crystal & symmetry & theory & result \\
\hline
La$_{2}$SbTe & P4/mmm & MS0 & D(E) averaged from about 0.2 eV below to about 0.2 eV above E$_{F}$ 0.412 states/eV per atom; mean magnitude of the group velocity on the Fermi surface 6.627 10⁵ m/s \\
VTi$_{2}$Se$_{4}$Te$_{2}$ & C2/m & rVV10 & D(E) averaged from about 0.2 eV below to about 0.2 eV above E$_{F}$ 0.553 states/eV per atom; spin polarization ratio near the Fermi energy 60.30 %; VRH shear modulus G 19.30 GPa; polycrystalline Young's modulus (Hill) 49.14 GPa; max. atomic spin moment m$_{s}$ 1.307 Bohr magnetons; VRH Poisson's ratio 0.273 \\